Calculated properties

SrMg2P2O8 (P-3) by PET-MAD-S 1.6 (machine-learned potential) → lowest optical phonon at the zone centre (negative if imaginary) 76.84 cm⁻¹, mean lattice thermal conductivity at 300 K 1.648 W/(m K), lattice thermal conductivity across the c axis at 300 K 1.723 W/(m K), lattice thermal conductivity along the c axis at 300 K 1.498 W/(m K), mean lattice thermal conductivity at 300 K with a single isotope of each element 1.651 W/(m K)
NaMoTl2F6 (Fm-3m, no. 225), +2% biaxial strain in the (111) plane, other dimensions held by PBEsol → lowest optical phonon at the zone centre (negative if imaginary) -45.03 cm⁻¹
Hf2Cr3Mn (R-3m), +3.6% uniaxial strain along [11-20], other dimensions held by PET-OMat-S (machine-learned potential) → lowest optical phonon at the zone centre (negative if imaginary) 146.5 cm⁻¹
TaRuCo (P63/mmc, no. 194), at 9 GPa by HSE06 → lowest optical phonon at the zone centre (negative if imaginary) 102.7 cm⁻¹
MgLaAgAu (R3m, no. 160) by PBEsol → lowest optical phonon at the zone centre (negative if imaginary) 79.78 cm⁻¹, resistivity from phonons at 300 K (in the basal plane) 16.93 μΩ cm, resistivity from phonons at 300 K (along c) 37.41 μΩ cm, electron-phonon coupling constant λ 0.436, electrons' mean free path at 300 K 6.084 nm
ordered Sc0.25In0.25Al0.5N (P-4m2, no. 115), at 10 GPa by r2SCAN → lowest optical phonon at the zone centre (negative if imaginary) 112.5 cm⁻¹, mean lattice thermal conductivity at 300 K 68.41 W/(m K), lattice thermal conductivity across the c axis at 300 K 90.78 W/(m K), lattice thermal conductivity along the c axis at 300 K 23.68 W/(m K), mean lattice thermal conductivity at 300 K with a single isotope of each element 68.68 W/(m K)
Cu2InAlSe3S (P1) by SevenNet-0 (machine-learned potential) → lowest optical phonon at the zone centre (negative if imaginary) 52.42 cm⁻¹
ordered W0.5Mo0.5Pt2 (P4/mmm, no. 123), +1.6% uniaxial strain along [001] by PBEsol → lowest optical phonon at the zone centre (negative if imaginary) 43.69 cm⁻¹
Cu2ZnO4 (I41/amd) by PBEsol → lowest optical phonon at the zone centre (negative if imaginary) 85.91 cm⁻¹, mean lattice thermal conductivity at 300 K 19.47 W/(m K), lattice thermal conductivity across the c axis at 300 K 26.59 W/(m K), lattice thermal conductivity along the c axis at 300 K 5.240 W/(m K), mean lattice thermal conductivity at 300 K with a single isotope of each element 20.13 W/(m K)
Be3ZnSe4 (P-43m, no. 215), at 7.5 GPa by optB88-vdW → lowest optical phonon at the zone centre (negative if imaginary) 98.83 cm⁻¹
SnSSe (I41md, no. 109), +1% uniaxial strain along [110] by r2SCAN → lowest optical phonon at the zone centre (negative if imaginary) 56.01 cm⁻¹, mean lattice thermal conductivity at 300 K 4.307 W/(m K), lattice thermal conductivity across the c axis at 300 K 4.356 W/(m K), lattice thermal conductivity along the c axis at 300 K 4.209 W/(m K), mean lattice thermal conductivity at 300 K with a single isotope of each element 4.361 W/(m K)
HgGa2S2Se2 (C2, no. 5), at 3 GPa by r2SCAN → lowest optical phonon at the zone centre (negative if imaginary) 48.22 cm⁻¹, mean electronic relative permittivity 6.952, long-wavelength refractive index (mean over directions) 2.637
RbCdBiBr3Cl3 (P1, no. 1) by HSE06 → lowest optical phonon at the zone centre (negative if imaginary) 29.32 cm⁻¹
NbRuNiAl (I-4m2, no. 119), at 4 GPa by PET-OMat-S (machine-learned potential) → lowest optical phonon at the zone centre (negative if imaginary) 159.0 cm⁻¹
CoMo3 (Immm, no. 71), -0.5% uniaxial strain along [001] by EAM (force field) → lowest optical phonon at the zone centre (negative if imaginary) 134.0 cm⁻¹
scheelite-type LuVO4 (I41/a, no. 88), +3% shear strain between [100] and [001] by r2SCAN → lowest optical phonon at the zone centre (negative if imaginary) 111.7 cm⁻¹, mean electronic relative permittivity 4.847, long-wavelength refractive index (mean over directions) 2.202
ordered InP0.75As0.25 (P3m1, no. 156) by HSE06 → lowest optical phonon at the zone centre (negative if imaginary) 41.82 cm⁻¹
CaTiV2O8 (I-4m2, no. 119) by PBEsol → lowest optical phonon at the zone centre (negative if imaginary) 79.38 cm⁻¹, mean electronic relative permittivity 5.870, long-wavelength refractive index (mean over directions) 2.423
Pd7In (I4/mmm, no. 139) by HSE06 → lowest optical phonon at the zone centre (negative if imaginary) 91.40 cm⁻¹
Ag8CuNi (Cmmm, no. 65), -3% biaxial strain in the (001) plane by r2SCAN → lowest optical phonon at the zone centre (negative if imaginary) 66.76 cm⁻¹
ordered TaVW0.5Mo0.5 (P4mm, no. 99) by r2SCAN → lowest optical phonon at the zone centre (negative if imaginary) 18.81 cm⁻¹
MgPdF6 (Fm-3m) by SevenNet-l3i5 (machine-learned potential) → lowest optical phonon at the zone centre (negative if imaginary) -84.19 cm⁻¹
InGaO3 (Cmc21, no. 36), +1.5% uniaxial strain along [100] by r²SCAN+D3(BJ) → lowest optical phonon at the zone centre (negative if imaginary) 76.59 cm⁻¹
AuAgSn (F-43m) by N12 → lowest optical phonon at the zone centre (negative if imaginary) 106.2 cm⁻¹
MnCoNi4 (Pmm2) by r2SCAN → lowest optical phonon at the zone centre (negative if imaginary) 102.3 cm⁻¹
TaAgNiCu (I-4m2, no. 119) by MACE-MPA-0 (machine-learned potential) → lowest optical phonon at the zone centre (negative if imaginary) 123.4 cm⁻¹
Sr2BeP2 (Cmc21) by r2SCAN → lowest optical phonon at the zone centre (negative if imaginary) 78.20 cm⁻¹
ordered ScSi0.5Ge0.5Se3 (R3, no. 146), -4.5% biaxial strain in the (0001) plane, other dimensions held by MACE-MPA-0+D3(BJ) (machine-learned potential) → lowest optical phonon at the zone centre (negative if imaginary) 90.49 cm⁻¹
ordered Cd0.2Zn0.8Se0.6Te0.4 (Imm2, no. 44) by r2SCAN → lowest optical phonon at the zone centre (negative if imaginary) 36.12 cm⁻¹, mean lattice thermal conductivity at 300 K 6.049 W/(m K), mean lattice thermal conductivity at 300 K with a single isotope of each element 6.224 W/(m K)
ZnV2O6 (C2, no. 5), +3.6% shear strain between [010] and [001] by PBEsol → lowest optical phonon at the zone centre (negative if imaginary) 53.72 cm⁻¹, mean electronic relative permittivity 4.612, long-wavelength refractive index (mean over directions) 2.148
ordered ZrTiGe0.5Si0.5 (P4mm, no. 99) by MACE-MPA-0 (machine-learned potential) → lowest optical phonon at the zone centre (negative if imaginary) 108.5 cm⁻¹
GeF4 (I-43m, no. 217) by vdW-DF3-opt1 → lowest optical phonon at the zone centre (negative if imaginary) 134.9 cm⁻¹